DFT results

Compound, Space group, Functional, Remark, Highest Γ-point phonon frequency [1/cm]
OsAsP, Pmn21, r2SCAN+rVV10, without LO-TO splitting, 481
K5Ti3O6F5, P2_1/m, r2SCAN+rVV10, without LO-TO splitting, 892
Rb2Zn3Te4, C222, r2SCAN+rVV10, without LO-TO splitting, 193
PtSi2As2, Pmmn, r²SCAN, without LO-TO splitting, 485